DFT (PBEsol) predicts that an orthorhombic ordered Cd<sub>0.8</sub>Zn<sub>0.2</sub>S<sub>0.4</sub>Se<sub>0.6</sub>(100) slab [Imm2] (thickness t = 6.2 Å) has an electron affinity (EA) of 4.09 eV.